Relaxed structures from a DFT study of these cases:
- an O vacancy with added 2 H near the interface of HfO2/SiO2 on Si0.75Ge0.25(001) strained to Si
- an O vacancy near the interface of HfO2/SiO2 on Si0.75Ge0.25(001) strained to Si

They can include metastable forms and reference structures, such as a clean host or a free molecule. Learned potentials proposed many of the starting structures, and made any amorphous part.

A periodic cell (Ge22H6Hf33O129Si100, charge +2), relaxed in r2SCAN:
290
Lattice="10.8885 0 0 0 10.8885 0 1.0626 -0.3853 38.1647" pbc="T T T"
O 2.864 2.776 0.051
O 8.33 8.14 0.1
Si 4.069 3.871 0.226
Si 9.49 9.279 0.211
Si 1.62 1.758 0.324
Si 2.014 7.07 0.315
Si 4.082 9.396 0.281
Si 7.223 6.987 0.392
Si 7.521 1.81 0.5
Si 9.159 3.578 0.487
Ge 2.843 0.065 1.544
Si 0.256 8.148 1.511
Si 8.526 0.056 1.645
Si 5.691 2.78 1.613
Si 3.088 5.511 1.646
Ge 5.604 8.184 1.624
Ge 8.318 5.399 1.73
Ge 0.087 2.76 1.759
Si 4.306 1.383 2.943
Ge 1.571 4.217 3
Si 9.818 6.797 2.967
Si 1.533 9.534 2.976
Ge 7.029 9.617 2.973
Si 6.93 4.101 3.135
Si 4.353 6.815 3.114
Si 9.783 1.303 3.176
Si 5.624 0.048 4.377
Ge 2.943 2.742 4.362
Si 8.359 2.723 4.429
Si 0.213 5.514 4.438
Si 2.925 8.208 4.373
Ge 8.412 8.166 4.353
Si 0.269 -0.036 4.476
Si 5.664 5.479 4.518
Si 1.598 1.376 5.81
Si 6.986 1.376 5.756
Si 4.269 4.112 5.789
Si 9.745 4.105 5.785
Si 7.051 6.838 5.83
Si 1.576 6.862 5.76
Si 9.749 9.527 5.779
Si 4.295 9.557 5.774
Ge 8.363 0.011 7.141
Si 2.974 0.05 7.173
Si 0.218 2.741 7.164
Ge 5.619 2.723 7.151
Ge 2.914 5.487 7.164
Si 8.419 5.482 7.178
Si 5.664 8.202 7.17
Ge 11.076 8.156 7.176
Si 9.743 1.378 8.529
Ge 7.006 4.128 8.545
Si 4.32 6.827 8.548
Ge 1.574 9.577 8.549
Si 4.297 1.38 8.597
Si 1.552 4.112 8.556
Si 9.73 6.809 8.61
Si 7.013 9.545 8.567
Si 5.69 0.031 9.942
Si 11.042 0.016 9.92
Si 2.95 2.8 9.918
Si 5.635 5.476 9.948
Ge 8.363 2.704 9.953
Si 11.103 5.453 9.957
Ge 2.961 8.177 9.959
Si 8.365 8.198 9.954
Si 1.551 1.406 11.158
Si 9.71 4.114 11.29
Si 1.564 6.81 11.339
Si 6.981 6.841 11.292
Si 4.365 9.564 11.294
Si 7.003 1.349 11.399
Si 4.314 4.125 11.369
Si 9.702 9.56 11.363
Ge 2.951 0.1 12.527
Ge 11.057 2.673 12.58
Si 2.98 5.54 12.723
Ge 8.338 5.482 12.682
Si 11.097 8.188 12.688
Si 8.336 -0.009 12.809
Si 5.664 2.733 12.767
Ge 5.665 8.189 12.758
Ge 1.576 4.081 13.925
Si 1.64 9.59 13.908
Si 4.286 1.334 14.081
Si 9.759 1.326 14.104
Si 9.732 6.857 14.073
Si 6.993 4.112 14.156
Si 4.228 6.916 14.22
Ge 7.024 9.527 14.341
Si 2.633 2.474 15.248
Si 10.938 5.26 15.243
Si 0.528 0.163 15.326
Si 8.74 3.028 15.326
Si 3.257 8.784 15.399
Si 5.059 10.428 15.409
Si 5.838 5.745 15.454
Si 8.22 7.83 15.603
O 1.557 1.357 15.778
O 9.846 4.147 15.868
O 7.047 6.74 15.938
H 0.785 5.896 16.363
O 3.083 3.204 16.638
H 5.317 -0.014 16.824
O 8.222 2.37 16.765
O 11.159 10.246 16.751
O 5.128 5.32 16.877
O 2.493 8.703 16.895
O 8.873 8.103 17.104
Si 1.242 9.355 17.713
Si 2.538 3.333 18.142
Si 8.061 3.044 18.22
O 0.988 3.936 18.16
O 9.896 5.876 18.163
H 6.849 1.098 18.311
O 6.541 3.631 18.286
Si 5.264 4.673 18.328
Si 9.742 7.5 18.324
O 11.206 8.18 18.36
Si 10.397 4.424 18.689
O 3.785 4.169 18.822
O 2.53 1.903 18.875
O 1.832 10.25 18.942
O 7.444 1.451 18.999
O 5.793 5.669 19.501
Si 1.981 0.718 19.806
O 8.967 7.785 19.756
O 6.531 10.082 20.048
O 11.401 1.217 20.336
O 10.603 4.562 20.28
Si 7.457 0.465 20.405
O 9.039 0.175 20.505
Si 6.308 5.224 20.977
O 2.904 0.527 21.117
O 7.777 4.595 21.194
Si 10.195 0.95 21.329
Si 9.169 8.074 21.336
Hf 5.914 8.768 21.419
O 5.24 4.154 21.616
O 7.036 1.224 21.741
O 6.327 6.686 21.707
O 10.373 9.008 21.698
O 9.577 2.456 21.82
O 3.188 5.719 21.849
Hf 9.682 4.61 21.951
O 4.079 8.209 22.059
O 7.808 8.637 22.141
O 9.289 6.649 22.185
O 2.803 3.108 22.406
Si 3.847 4.339 22.388
O 1.469 7.643 22.366
H 8.927 2.246 22.581
Si 2.942 7.15 22.55
O 5.386 10.232 22.699
O 10.537 0.341 22.776
Hf 3.055 1.025 23.025
O 11.251 4.766 23.285
Hf 11.492 9.202 23.346
O 2.471 9.933 23.44
Hf 7.56 6.669 23.504
Hf 6.545 0.807 23.666
O 4.888 1.915 23.711
O 1.407 1.769 23.905
O 8.473 1.987 24.044
O 3.819 4.575 24.038
O 6.461 5.02 23.951
O 8.843 4.882 24.079
O 3.33 7.183 24.214
O 5.867 7.618 24.227
Hf 4.382 9.166 24.251
Hf 1.793 3.794 24.357
Hf 10.415 1.392 24.661
O 11.453 7.756 24.841
O 8.751 7.422 24.949
Hf 10.431 5.978 24.952
O 6.117 10.16 25.028
O 10.745 10.36 25.046
Hf 7.486 3.614 25.14
Hf 5.031 5.903 25.146
O 3.63 0.345 25.154
O 6.624 1.664 25.611
O 11.014 3.162 25.551
O 1.415 5.457 25.615
Hf 4.557 2.174 25.847
O 2.734 2.952 26.045
O 5.593 3.978 26.061
Hf 2.173 7.294 26.184
O 3.708 8.783 26.16
O 6.732 6.211 26.458
O 8.481 9.738 26.564
O 3.785 6.019 26.682
O 9.844 6 26.837
O 9.797 1.316 26.896
Hf 8.28 7.584 26.943
Hf 6.71 10.581 26.912
O 1.376 0.75 26.973
O 8.03 3.727 27.013
O 1.321 9.076 27.049
Hf 2.956 10.468 27.039
Hf 10.413 10.174 27.051
O 4.705 0.845 27.44
Hf 1.036 2.697 27.407
O 6.478 8.742 27.698
O 9.987 8.187 28.008
Hf 6.556 4.884 28.055
O 7.258 1.074 28.298
O 10.391 3.81 28.345
O 2 6.906 28.257
Hf 8.882 2.366 28.438
O 2.322 3.797 28.478
O 4.964 3.648 28.609
Hf 3.437 5.489 28.684
O 8.062 6.183 28.702
Hf 9.959 5.729 28.934
O 5.291 6.352 29.014
O 2.771 9.749 29.014
Hf 0.876 8.503 29.147
O 10.665 10.388 29.069
Hf 5.633 1.857 29.365
O 0.995 1.875 29.477
O 7.39 3.424 29.495
Hf 5.805 8.306 29.571
O 5.443 10.463 29.777
O 3.772 1.495 30.021
O 11.01 6.936 30.175
O 9.322 1.836 30.348
Hf 2.421 2.97 30.383
O 2.923 5.102 30.543
O 7.443 8.213 30.508
Hf 3.642 10.349 30.67
Hf 10.954 0.506 30.774
O 9.608 4.626 30.86
O 4.411 8.45 31.015
O 0.953 9.334 31.044
O 5.9 2.5 31.36
Hf 7.986 3.222 31.523
O 2.009 0.85 31.737
O 1.1 3.644 31.823
Si 10.627 4.474 32.108
Si 7.756 8.383 32.089
O 3.565 3.371 32.21
O 7.103 4.905 32.175
O 9.211 7.806 32.349
Hf 11.199 7.865 32.336
O 9.922 0.093 32.431
O 2.429 7.201 32.418
O 7.511 9.928 32.464
Hf 2.574 5.173 32.648
O 7.846 1.682 32.729
Si 4.896 2.59 32.662
O 11.282 5.802 32.731
O 3.257 9.827 32.836
O 6.526 7.562 32.867
O 4.324 1.098 32.996
Si 8.442 0.231 33.078
Si 2.807 0.469 33.14
O 4.752 5.922 33.073
Hf 4.088 7.939 33.137
O 9.771 3.576 33.184
Si 6.409 5.906 33.214
O 5.492 3.312 33.989
O 11.211 8.733 34.087
O 1.967 0.777 34.439
O 2.459 5.183 34.587
O 7.225 5.815 34.615
O 8.285 0.065 34.692
Si 10 3.423 34.867
O 3.446 7.582 34.966
O 11.531 2.872 35.17
O 3.515 2.544 35.435
O 8.796 2.502 35.38
O 9.672 4.913 35.379
O 9.277 7.465 35.364
Si 5.143 2.794 35.529
Si 10.767 8.142 35.53
O 6.212 1.552 35.645
Si 1.984 1.959 35.572
Si 8.515 6.051 35.599
Si 2.455 6.434 35.619
Si 7.824 1.233 35.716
O 11.837 6.975 35.847
O 5.471 3.789 36.773
O 10.833 9.211 36.769
O 1.886 1.27 37.026
O 2.849 5.862 37.08
O 7.896 5.974 37.091
O 8.152 0.773 37.21
H 5.793 9.583 37.234
H 10.702 3.612 37.319
O 4.027 7.914 37.964

A periodic cell (Ge22H6Hf33O129Si100, charge +2), relaxed in r2SCAN:
290
Lattice="10.8885 0 0 0 10.8885 0 1.0626 -0.3853 38.1647" pbc="T T T"
O 2.836 2.771 0.075
O 8.305 8.14 0.129
Si 4.043 3.867 0.219
Si 9.47 9.276 0.204
Si 1.588 1.754 0.319
Si 1.993 7.063 0.296
Si 4.064 9.393 0.273
Si 7.2 6.983 0.399
Si 7.499 1.808 0.484
Si 9.138 3.577 0.479
Ge 2.821 0.061 1.533
Si 0.238 8.143 1.499
Si 8.508 0.057 1.634
Si 5.671 2.778 1.603
Si 3.067 5.51 1.637
Ge 5.581 8.184 1.624
Ge 8.299 5.393 1.729
Ge 0.06 2.758 1.758
Si 4.287 1.379 2.929
Ge 1.55 4.215 2.989
Si 9.803 6.793 2.957
Si 1.515 9.528 2.964
Ge 7.011 9.617 2.962
Si 6.911 4.095 3.128
Si 4.331 6.811 3.107
Si 9.761 1.299 3.171
Ge 2.925 2.74 4.347
Ge 8.395 8.164 4.338
Si 5.605 0.045 4.365
Si 8.339 2.719 4.422
Si 0.196 5.511 4.428
Si 2.906 8.205 4.363
Si 0.253 -0.041 4.463
Si 5.647 5.475 4.508
Si 6.968 1.371 5.746
Si 1.56 6.858 5.749
Si 1.583 1.372 5.795
Si 4.252 4.106 5.775
Si 9.729 4.101 5.772
Si 7.037 6.835 5.815
Si 9.734 9.522 5.765
Si 4.279 9.553 5.761
Ge 8.349 0.007 7.125
Si 0.204 2.736 7.149
Ge 5.6 2.717 7.138
Ge 2.903 5.485 7.149
Si 2.959 0.046 7.158
Si 8.406 5.479 7.164
Si 5.651 8.197 7.155
Ge 11.061 8.152 7.163
Si 9.731 1.372 8.512
Si 1.541 4.108 8.535
Ge 6.99 4.124 8.525
Si 4.309 6.823 8.535
Si 7.002 9.538 8.549
Ge 1.561 9.572 8.534
Si 4.283 1.37 8.585
Si 9.719 6.804 8.595
Si 5.678 0.017 9.927
Si 11.029 0.009 9.904
Ge 8.348 2.7 9.929
Si 2.937 2.796 9.897
Si 5.624 5.471 9.933
Si 11.102 5.452 9.937
Ge 2.951 8.176 9.946
Si 8.355 8.194 9.934
Si 1.543 1.397 11.136
Si 4.299 4.12 11.347
Si 9.702 4.111 11.255
Si 1.559 6.808 11.328
Si 6.971 6.841 11.273
Si 9.693 9.55 11.347
Si 4.358 9.553 11.289
Si 6.995 1.338 11.374
Ge 2.947 0.102 12.509
Ge 11.047 2.675 12.547
Ge 8.36 5.5 12.648
Si 5.644 2.713 12.731
Si 2.975 5.535 12.709
Si 11.09 8.185 12.678
Si 8.316 -0.028 12.789
Ge 5.657 8.169 12.758
Ge 1.558 4.078 13.897
Si 1.643 9.587 13.885
Si 4.276 1.333 14.074
Si 9.767 1.292 14.069
Si 6.975 4.126 14.078
Si 9.731 6.863 14.08
Si 4.233 6.883 14.228
Ge 7.017 9.513 14.34
Si 2.625 2.493 15.23
Si 8.767 3.078 15.161
Si 10.94 5.258 15.237
Si 0.548 0.16 15.319
Si 3.251 8.758 15.37
Si 5.045 10.418 15.397
Si 5.862 5.711 15.455
Si 8.22 7.828 15.622
O 1.553 1.372 15.764
O 9.823 4.131 15.844
O 7.054 6.723 15.937
H 0.782 5.864 16.37
H 7.422 1.79 16.601
O 3.051 3.28 16.591
O 11.163 10.25 16.742
H 5.308 -0.018 16.805
O 8.177 2.388 16.751
O 2.463 8.646 16.841
O 5.247 5.156 16.866
O 8.863 8.104 17.123
Si 1.257 9.34 17.692
Si 2.546 3.346 18.116
O 1 3.964 18.173
O 9.927 5.895 18.167
Si 8.087 3.114 18.367
O 6.493 3.413 18.383
Si 5.295 4.582 18.354
Si 9.74 7.515 18.356
O 11.201 8.201 18.359
H 8.751 0.98 18.794
O 2.566 1.882 18.759
O 3.789 4.164 18.812
Si 10.449 4.484 18.752
O 1.918 10.23 18.869
O 7.967 1.486 19.083
O 5.894 5.593 19.456
Si 1.988 0.724 19.712
O 8.98 7.782 19.783
O 11.331 1.196 20.037
O 6.648 10.158 20.116
O 10.581 4.527 20.327
Si 7.527 0.531 20.574
O 9.086 0.184 20.806
Si 6.377 5.173 20.965
O 2.842 0.577 21.06
O 7.818 4.45 21.098
Si 10.396 0.998 21.324
Si 9.178 7.983 21.391
Hf 5.976 8.784 21.446
O 5.273 4.143 21.59
O 6.415 6.642 21.661
O 6.963 1.388 21.761
O 3.246 5.739 21.805
O 10.359 8.921 21.783
O 4.148 8.202 21.947
O 10.02 2.389 22.116
Hf 9.667 4.431 22.05
O 9.265 6.54 22.181
O 7.84 8.585 22.192
O 2.833 3.129 22.33
O 1.554 7.682 22.291
Si 3.874 4.35 22.353
Si 3.021 7.174 22.505
O 11.094 0.259 22.559
O 5.452 10.244 22.718
Hf 3.099 1.033 22.987
O 11.278 4.809 23.278
Hf 0.707 9.193 23.31
O 2.606 9.922 23.438
Hf 7.569 6.663 23.521
Hf 6.553 0.865 23.725
O 4.873 1.941 23.746
O 1.562 1.82 23.93
O 6.468 5.018 23.948
O 3.827 4.598 24.003
O 8.848 4.846 24.084
Hf 10.423 1.515 24.225
O 8.385 1.95 24.152
O 3.366 7.214 24.173
O 5.879 7.632 24.19
Hf 1.833 3.835 24.346
Hf 4.435 9.204 24.306
O 11.468 7.794 24.823
Hf 10.422 6.005 24.921
O 8.755 7.443 24.946
O 10.635 10.557 24.918
Hf 5.032 5.917 25.136
O 6.193 10.168 25.06
O 3.683 0.338 25.208
Hf 7.473 3.601 25.178
O 10.976 3.101 25.433
O 1.386 5.471 25.619
O 6.557 1.677 25.694
Hf 4.518 2.19 25.913
O 2.7 3.008 26.06
O 5.57 4.007 26.052
Hf 2.159 7.305 26.186
O 3.713 8.768 26.184
O 6.712 6.244 26.45
O 3.761 6.02 26.658
O 8.575 9.755 26.681
O 9.787 5.971 26.778
Hf 6.786 10.613 26.949
O 1.435 0.762 27
Hf 8.294 7.576 26.958
O 1.276 9.101 27.029
Hf 10.496 10.386 26.981
O 9.9 1.433 27.148
O 7.988 3.742 27.05
Hf 2.991 10.458 27.08
Hf 0.933 2.701 27.348
O 4.684 0.855 27.502
O 6.486 8.775 27.71
Hf 6.509 4.903 28.051
O 1.951 6.891 28.23
O 9.969 7.942 28.168
O 7.258 1.117 28.341
O 10.376 3.895 28.359
Hf 8.87 2.469 28.536
O 2.241 3.773 28.48
O 4.909 3.632 28.563
Hf 3.376 5.452 28.659
O 8.013 6.173 28.697
Hf 9.944 5.832 28.932
O 5.227 6.356 28.997
O 2.753 9.716 29.031
O 10.608 10.323 29.04
Hf 0.828 8.496 29.152
Hf 5.596 1.869 29.371
O 0.914 1.854 29.487
O 7.301 3.462 29.547
Hf 5.762 8.3 29.559
O 5.413 10.461 29.796
O 3.727 1.494 30.04
O 11.066 6.917 30.264
O 9.272 1.868 30.422
Hf 2.346 2.949 30.37
O 2.913 5.087 30.535
O 7.381 8.182 30.526
Hf 3.615 10.349 30.681
Hf 10.895 0.476 30.759
O 9.532 4.665 30.88
O 4.392 8.452 31.035
O 0.897 9.347 31.049
O 5.84 2.506 31.383
Hf 7.922 3.237 31.559
O 1.941 0.851 31.745
O 1.04 3.678 31.801
Si 10.564 4.497 32.108
Si 7.703 8.386 32.099
O 3.486 3.359 32.229
O 7.058 4.92 32.216
Hf 11.155 7.858 32.321
O 9.868 0.087 32.433
O 2.385 7.197 32.413
O 9.164 7.822 32.361
O 7.454 9.936 32.456
Hf 2.507 5.171 32.627
Si 4.824 2.587 32.668
O 7.786 1.689 32.769
O 11.225 5.801 32.778
O 3.197 9.824 32.839
O 6.483 7.576 32.906
O 4.26 1.093 33.011
Si 8.39 0.232 33.077
Si 2.742 0.464 33.139
O 4.707 5.928 33.091
Hf 4.041 7.936 33.129
O 9.728 3.577 33.192
Si 6.359 5.922 33.242
O 5.433 3.306 33.996
O 11.185 8.718 34.096
O 1.915 0.77 34.452
O 2.422 5.176 34.58
O 8.241 0.05 34.696
O 7.171 5.822 34.65
Si 9.958 3.42 34.863
O 3.398 7.587 34.972
O 11.488 2.872 35.187
O 8.765 2.492 35.396
O 9.624 4.902 35.398
O 9.243 7.459 35.39
O 3.472 2.534 35.464
Si 5.099 2.787 35.527
Si 10.739 8.128 35.527
Si 1.939 1.955 35.573
Si 8.476 6.047 35.608
Si 2.419 6.427 35.606
Si 7.786 1.225 35.708
O 6.174 1.551 35.659
O 11.801 6.961 35.877
O 5.434 3.784 36.775
O 10.804 9.204 36.772
O 1.843 1.269 37.037
O 2.829 5.853 37.071
O 7.865 5.969 37.11
O 8.114 0.763 37.21
H 5.781 9.58 37.232
H 10.699 3.628 37.326
O 4.01 7.91 37.965

A periodic cell (Ge22H6Hf33O129Si100), relaxed in HSE06:
290
Lattice="10.8885 0 0 0 10.8885 0 1.0626 -0.3853 38.1647" pbc="T T T"
O 2.844 2.777 0.105
Si 4.051 3.87 0.234
O 8.314 8.153 0.152
Si 9.483 9.281 0.21
Si 1.601 1.757 0.344
Si 2.006 7.081 0.299
Si 4.071 9.41 0.292
Si 7.209 6.998 0.413
Si 7.503 1.816 0.506
Si 9.138 3.582 0.506
Si 0.252 8.156 1.51
Ge 2.834 0.074 1.563
Si 8.523 0.066 1.644
Si 5.68 2.792 1.625
Si 3.077 5.526 1.641
Ge 5.59 8.2 1.64
Ge 8.307 5.407 1.749
Ge 0.069 2.772 1.775
Si 4.3 1.396 2.953
Ge 1.56 4.237 3.001
Si 9.816 6.811 2.97
Si 1.521 9.541 2.984
Ge 7.023 9.637 2.977
Si 6.916 4.112 3.148
Si 4.337 6.824 3.119
Si 9.768 1.312 3.185
Si 5.619 0.067 4.384
Si 8.351 2.737 4.434
Ge 2.936 2.763 4.362
Si 0.206 5.532 4.443
Si 2.917 8.223 4.377
Ge 8.409 8.184 4.353
Si 0.264 -0.021 4.479
Si 5.655 5.498 4.524
Si 1.593 1.397 5.809
Si 6.98 1.395 5.761
Si 4.262 4.133 5.791
Si 9.738 4.124 5.786
Si 1.57 6.882 5.761
Si 7.046 6.859 5.83
Si 9.745 9.547 5.779
Si 4.289 9.575 5.775
Ge 8.363 0.033 7.141
Si 2.973 0.075 7.17
Si 0.216 2.764 7.163
Ge 5.618 2.75 7.152
Ge 2.91 5.512 7.165
Si 8.415 5.505 7.177
Si 5.663 8.226 7.169
Ge 11.074 8.181 7.177
Si 9.743 1.404 8.528
Ge 7.005 4.155 8.55
Si 4.323 6.851 8.545
Ge 1.573 9.605 8.548
Si 4.295 1.406 8.593
Si 1.546 4.14 8.554
Si 9.726 6.835 8.606
Si 7.013 9.568 8.566
Si 11.039 0.042 9.916
Si 5.7 0.068 9.932
Si 2.951 2.832 9.906
Ge 8.374 2.739 9.954
Si 5.633 5.504 9.95
Si 11.101 5.487 9.952
Ge 2.971 8.209 9.953
Si 8.363 8.22 9.951
Si 1.55 1.442 11.137
Si 9.715 4.157 11.294
Si 1.567 6.846 11.327
Si 6.986 6.862 11.293
Si 4.383 9.598 11.277
Si 7.011 1.385 11.395
Si 4.309 4.152 11.366
Si 9.697 9.586 11.357
Ge 2.967 0.144 12.489
Ge 11.073 2.715 12.568
Ge 8.333 5.507 12.702
Si 2.977 5.578 12.711
Ge 5.688 8.235 12.746
Si 11.1 8.22 12.676
Si 8.345 0.03 12.803
Si 5.673 2.771 12.761
Ge 1.575 4.127 13.927
Si 1.643 9.649 13.858
Si 4.3 1.358 14.053
Si 9.759 1.39 14.078
Si 9.751 6.886 14.071
Si 6.984 4.136 14.18
Si 4.234 6.963 14.183
Ge 7.035 9.573 14.343
Si 2.693 2.542 15.233
Si 0.558 0.259 15.265
Si 10.894 5.248 15.26
Si 3.237 8.812 15.343
Si 8.699 3.012 15.381
Si 5.851 5.82 15.437
Si 5.045 10.449 15.393
Si 8.267 7.89 15.606
O 1.595 1.437 15.719
O 9.787 4.158 15.832
O 7.084 6.804 15.844
H 0.772 5.901 16.336
O 3.194 3.267 16.598
O 8.184 2.218 16.718
O 11.193 10.346 16.672
H 5.283 0.001 16.796
O 2.42 8.68 16.797
O 5.173 5.507 16.885
O 8.9 8.124 17.109
Si 1.28 9.485 17.653
O 6.045 3.239 17.799
Si 7.492 2.593 18.134
Si 2.695 3.439 18.121
O 1.253 4.162 18.194
Si 5.302 4.608 18.206
O 10.231 6.102 18.275
Si 9.789 7.659 18.382
O 11.161 8.508 18.447
O 2.061 10.379 18.746
O 2.709 2.014 18.84
H 8.361 3.534 18.848
O 3.827 4.365 18.816
O 7.193 1.302 19.038
Si 0.546 5.331 19.079
O 6.182 5.313 19.364
H 1.568 6.303 19.478
Si 2.088 0.805 19.686
O 8.954 7.831 19.788
O 0.559 1.229 20.041
O 6.653 9.937 20.166
Si 7.46 0.453 20.376
O 10.742 4.648 20.356
O 9.083 0.299 20.504
Si 6.411 5.085 20.947
O 2.924 0.561 21.037
Si 10.357 1.005 21.182
O 7.818 4.447 21.361
Si 9.153 7.977 21.389
Hf 5.957 8.708 21.501
O 5.241 4.127 21.56
O 6.358 6.588 21.584
O 7.034 1.12 21.776
O 3.202 5.718 21.841
O 10.315 8.927 21.787
O 10.022 2.383 22.043
Hf 9.74 4.426 21.965
O 4.094 8.181 22.023
O 9.299 6.534 22.175
O 7.818 8.497 22.249
O 2.84 3.11 22.342
O 1.505 7.66 22.327
Si 3.869 4.336 22.352
O 10.978 0.241 22.475
Si 2.968 7.149 22.539
O 5.351 10.225 22.745
Hf 3.137 0.993 22.945
O 11.281 4.778 23.308
Hf 0.663 9.209 23.3
O 2.561 9.921 23.449
Hf 7.575 6.566 23.451
Hf 6.557 0.793 23.677
O 4.888 1.909 23.737
O 1.566 1.773 23.868
O 3.833 4.569 24.006
O 6.456 4.962 23.981
Hf 10.417 1.508 24.09
O 8.385 1.934 24.144
O 8.856 4.82 24.094
O 5.853 7.56 24.138
O 3.319 7.18 24.209
Hf 1.834 3.785 24.332
Hf 4.411 9.158 24.292
O 11.435 7.793 24.832
Hf 10.414 5.989 24.893
O 8.7 7.378 24.923
O 10.628 10.579 24.888
Hf 5.03 5.886 25.139
O 6.204 10.104 25.051
O 3.703 0.293 25.221
Hf 7.49 3.562 25.156
O 10.992 3.028 25.408
O 1.364 5.444 25.62
O 6.566 1.63 25.684
Hf 4.532 2.156 25.866
O 2.704 2.966 26.045
O 5.577 3.971 26.086
Hf 2.139 7.279 26.171
O 3.695 8.737 26.193
O 6.673 6.247 26.479
O 3.744 5.99 26.661
O 8.599 9.729 26.666
O 9.772 5.964 26.765
Hf 8.288 7.543 26.928
Hf 10.516 10.396 26.946
Hf 6.818 10.61 26.907
O 1.445 0.741 27.015
O 1.269 9.09 27.031
O 7.974 3.721 27.054
Hf 3.006 10.438 27.072
O 9.918 1.424 27.2
Hf 0.924 2.68 27.314
O 4.679 0.865 27.504
O 6.498 8.792 27.721
Hf 6.497 4.885 28.041
O 1.933 6.87 28.226
O 9.963 7.901 28.174
O 7.249 1.107 28.337
O 10.373 3.884 28.355
Hf 8.859 2.469 28.532
O 2.231 3.753 28.474
O 4.898 3.647 28.62
Hf 3.369 5.437 28.648
O 8.009 6.144 28.692
Hf 9.942 5.829 28.905
O 5.208 6.365 29.001
O 2.759 9.689 29.032
O 10.608 10.297 29.025
Hf 0.818 8.48 29.133
Hf 5.586 1.85 29.358
O 0.912 1.838 29.516
Hf 5.763 8.302 29.548
O 7.288 3.439 29.56
O 5.394 10.456 29.806
O 3.721 1.48 30.055
O 11.052 6.908 30.268
O 9.256 1.843 30.42
Hf 2.346 2.942 30.36
O 2.886 5.075 30.532
O 7.373 8.194 30.535
Hf 10.882 0.457 30.738
Hf 3.6 10.338 30.68
O 9.535 4.621 30.91
O 0.891 9.33 31.039
O 4.406 8.455 31.051
O 5.846 2.471 31.399
Hf 7.919 3.215 31.552
O 1.938 0.819 31.76
O 1.056 3.659 31.819
Si 10.577 4.468 32.124
Si 7.71 8.386 32.1
O 3.503 3.36 32.221
O 7.071 4.897 32.245
Hf 11.157 7.838 32.301
O 9.874 0.076 32.436
O 2.395 7.186 32.416
O 9.168 7.822 32.357
O 7.464 9.928 32.487
Hf 2.511 5.161 32.617
Si 4.824 2.574 32.67
O 7.809 1.683 32.789
O 11.238 5.784 32.77
O 6.504 7.566 32.913
O 3.21 9.816 32.855
O 4.247 1.094 33.036
Si 8.408 0.227 33.089
Si 2.739 0.45 33.148
O 4.732 5.928 33.103
Hf 4.055 7.927 33.117
O 9.77 3.562 33.235
Si 6.379 5.917 33.252
O 5.426 3.287 34.007
O 11.187 8.693 34.091
O 1.922 0.764 34.467
O 2.439 5.187 34.578
O 8.262 0.05 34.712
O 7.189 5.826 34.664
Si 9.983 3.413 34.894
O 3.419 7.594 34.972
O 11.509 2.863 35.236
O 8.795 2.481 35.424
O 9.629 4.888 35.434
O 9.266 7.444 35.407
O 3.486 2.513 35.492
Si 5.11 2.771 35.537
Si 10.759 8.119 35.527
Si 1.956 1.936 35.597
Si 8.489 6.042 35.626
Si 2.444 6.436 35.6
Si 7.806 1.223 35.723
O 6.196 1.548 35.667
O 11.828 6.965 35.884
O 5.442 3.765 36.789
O 10.816 9.192 36.776
O 1.869 1.247 37.058
O 2.854 5.876 37.072
O 7.874 5.984 37.126
O 8.117 0.774 37.232
H 10.69 3.63 37.349
H 5.785 9.602 37.252
O 4.015 7.935 37.981
